First-principles data

Crystal, Space group, Case, Functional, Average lattice thermal conductivity at room temperature from the Boltzmann transport equation with r2SCAN [W m⁻¹ K⁻¹], "Lattice thermal conductivity along the least conductive direction at room temperature (BTE, r2SCAN) [W m⁻¹ K⁻¹]", Ratio of largest to smallest principal lattice thermal conductivity at room temperature from the phonon Boltzmann equation at the r²SCAN level, "Mean phonon Γ/ω (r2SCAN+vdW, 300 K) [%]"
Cs4Se7Si4Te3, No. 198, temperature: 300, Boltzmann equation in r2SCAN+rVV10, 0.19, 0.19, 1.00, 5.7